Formula & Symmetry & System & Theory & Remark & Result & experimental value \\
\hline
stannite Cu$_2$ZnSiTe$_4$ & - & lead replacing silicon, 1 in 5 & DSH & doubtful & theoretical maximum gap around the Fermi energy 0.799 eV; theoretical electronic gap between occupied and empty levels 0.799 eV & undoped Cu2ZnSiTe4 (tetragonal, I-42m): band gap 1.47 eV \\
BaHfSe3 & Cmcm & (001) surface, 7.8 Å film & GGA-PBEsol & - & surface energy 0.45 J/m2 & - \\
(1 0 0) YRuSi surface & P4/nmm & 6.2 Å film & PET-OMAD-S (machine-learned potential) & - & surface energy 1.75 J/m2 & - \\
In$_4$Ga$_3$As$_2$Sb$_5$ & P1 & neutral indium antisite on the arsenic site (next to 4 Ga and 2 In), 28-atom cell, from the pure elements & LDA & doubtful: it includes the strain energy of another functional's geometry & energy of formation 0.10 eV & - \\
Al4TiGeO10 & Amm2 & Si substituting for Al (site 2 of 2), 12.5% Si & DD-RSH-CAM & doubtful & theoretical maximum gap around the Fermi energy 4.125 eV & - \\
(1 0 0) Y$_6$CSe$_3$S$_2$ surface & C2/m & 9.5 Å film & SCAN+rVV10 & - & E$_{vac}$ − E$_F$ 3.46 eV & - \\
(1 1 1) antifluorite Mg$_2$C surface & - & 9.4 Å film & LDA & - & ionization energy 2.81 eV & - \\
V$_2$FeGa & Ama2 & neutral vanadium antisite on the iron site, 32-atom cell & r²SCAN & - & density of states N(E) averaged over approximately E$_F$ ± 0.4 eV 0.729 states/eV per atom & - \\
(0 1 0) NbCuSn surface & Pnma & 5.8 Å film & r²SCAN & - & E$_{vac}$ − E$_F$ 4.63 eV & - \\
NiAl8 & I4/mmm & Sn substituting for Al (next to 11 Al and 1 Ni), 1 in 24 & HSE & - & density of states N(E) averaged over approximately E$_F$ ± 0.4 eV 0.320 states/eV per atom & - \\
HfZrO4 & I41md & neutral Cu interstitial, 24-atom cell & r²SCAN & - & net spin magnetic moment per cell 1 μB; max. atomic spin moment m$_s$ 0.130 μB & - \\
Ge6SiC & P1 & neutral Ge vacancy (site 1 of 6), 32-atom cell, from the pure elements & HSE & doubtful: it includes the strain energy of another functional's geometry & energy of formation 2.31 eV & - \\
Pb$_7$SnSe$_3$Te$_5$ & P1 & indium replacing lead (site 2 of 7), 1 in 14 & r²SCAN & - & energy of substitution 0.59 eV & - \\
(1 0 1) Co$_4$Cu surface & I4/m & 8.9 Å film & GAM & doubtful: it includes the strain energy of another functional's geometry & surface energy 2.68 J/m2 & - \\
FrLuSe$_2$ & - & (11$\bar{2}$0) surface slab, about 8 Å thick (on the ordered crystal's own axes), with Rb for the outermost Fr & GGA-PBEsol & - & EA 2.47 eV & - \\
CaPd$_3$Au$_2$ & R$\bar{3}$m & - & PET-OMat-S (machine-learned potential) & - & cell volume per atom 17.7 Å³/atom & - \\